{"compound": "intermetallic Ti2Co3IrBe2", "space_group": "Pn-3m, No. 224", "method": "r2SCAN", "V/N [A^3/atom]": 11.4}
{"compound": "tantalum vanadium silicide (TaVSi)", "space_group": "P4/nmm, No. 129", "system": "(112) face", "method": "r2SCAN", "work function φ [eV]": 4.36}
{"compound": "europium gadolinium oxide (EuGd2O4)", "space_group": "Cmcm, No. 63", "method": "PBE", "ΔEf [eV atom⁻¹]": -3.22}
{"compound": "LiSi2BN4", "space_group": "Pmc2_1, No. 26", "method": "r2SCAN", "ΔEf [eV atom⁻¹]": -1.14}
{"compound": "copper niobium sulfide (CuNbS3)", "space_group": "Pnma, No. 62", "method": "HSE06", "theoretical min. direct gap [eV]": 0.93}
{"compound": "intermetallic Au2InGa2", "space_group": "P6_3/mmc, No. 194", "method": "r2SCAN", "G [GPa]": 23, "Young's modulus E [GPa]": 65}
{"compound": "barium manganese arsenide (BaMn2As2)", "space_group": "I4/mmm, No. 139", "method": "r2SCAN", "V/N [A^3/atom]": 23.4}
{"compound": "SrCo2S2", "space_group": "I4/mmm", "method": "r2SCAN", "maximum magnetic moment on an individual atom [μ_B]": 1.89, "Js [T]": 0.55, "absolute value of the spin polarization at EF [%]": 100, "energy advantage of parallel spin alignment over the best alternative arrangement [meV per magnetic atom]": 8}
{"compound": "cadmium thorium bromide (CdThBr6)", "space_group": "R-3, No. 148", "method": "r2SCAN+D4", "V/N [A^3/atom]": 33.0}
{"compound": "scandium beryllium silicide (Sc2BeSi3)", "space_group": "P6/mmm, No. 191", "method": "r2SCAN", "theoretical energy band gap [eV]": 0.00}
{"compound": "Mg4Co2GeO8", "space_group": "P3m1", "method": "r2SCAN+U", "remark": "the magnetic order is undecided", "total magnetic moment per atom [μB/atom]": 0.00}
{"compound": "intermetallic USc2Hf2Pt5", "space_group": "Cmcm, No. 63", "method": "r2SCAN", "mass per unit volume [g/cm3]": 14.20, "signed distance to the hull of all other phases (positive above) [meV/atom]": 13, "E_coh [eV atom⁻¹]": 6.64, "total DOS at the Fermi energy [per eV per atom]": 0.71}
{"compound": "nickel iron titanium oxide (NiFe2TiO6)", "space_group": "R3, No. 146", "method": "HSE06", "theoretical min. direct gap [eV]": 3.34, "mass per unit volume [g/cm3]": 5.19}
{"compound": "Sr4FeRuO8", "space_group": "P4/mmm", "method": "r2SCAN", "mass per unit volume [g/cm3]": 5.62, "signed distance to the hull of all other phases (positive above) [meV/atom]": 27, "E_coh [eV atom⁻¹]": 5.36, "total DOS at the Fermi energy [per eV per atom]": 0.18}
{"compound": "BeAlGeN3", "space_group": "Cc, No. 9", "method": "PBE", "ΔEf [eV atom⁻¹]": -0.82}
{"compound": "SiP2O7", "space_group": "R-3, No. 148", "method": "r2SCAN", "ΔEf [eV atom⁻¹]": -2.50}